compound & symmetry & case & functional & remark & result \\
\hline
As2 Ga2 In1 Sb1 & P1 & - & GGA-PBEsol & doubtful: it relaxed to a cell whose proportions differ from the given one's by over 8% & incompressibility 57 GPa \\
Ag1 Mn1 Se2(11-20) surface & R3m & 3.7-Å-thick slab & HSE & not the ground state & total magnetic moment per atom 1.00 μB per atom \\
C1 Se3 Ta3 & - & 2D form & BEEF-vdW & - & E_vac − EF 4.91 eV \\
Ag1 Ba1 Zn2(11-20) surface & R3m & 6.7-Å-thick slab & HSE & - & computed energy band gap 0.00 eV \\
In2 N1 Zr4(101) surface & I41/amd & 8.7-Å-thick slab & HISS & - & electronic density of states near the Fermi level (within about 0.2 eV) 0.612 states/eV per atom \\
Al3 Au1 Pt2 Zr3 & P31m & neutral Au_Zr defect, 54-atom cell, chemical potentials of the pure elements & BLYP & doubtful: it includes the strain energy of another functional's geometry & defect formation energy 1.21 eV \\
Ga1 Se1 Zr1(100) surface & P4/nmm & 7.3-Å-thick slab & r²SCAN & doubtful & electronic density of states near the Fermi level (within about 0.2 eV) 0.442 states/eV per atom \\
Fr1 O2 Y1(11-20) surface & P63/mmc & 5.3-Å-thick slab & GGA-PBEsol & - & surface formation energy 0.77 J m⁻² \\
Ag1 Ga1 O4 Zn2(100) surface & I-42m & 7.2-Å-thick slab & HISS & - & ionization potential (IP) 8.28 eV \\
Ba3PbV2O8 & Amm2 & - & HSE & doubtful: it includes the strain energy of another functional's geometry & energy of mixing ΔE_mix (reference states: Ba2VO4 and Pb2VO4, both in space group I4/mmm) -11.19 meV atom⁻¹ \\
La1 N2 V1 & P3121 & - & HSE12s & - & computed energy band gap 0.00 eV \\
beta-strontium carbodiimide(10-10) surface & R-3m & 4.6-Å-thick slab & r2SCAN+SOC & - & ionization potential (IP) 4.52 eV \\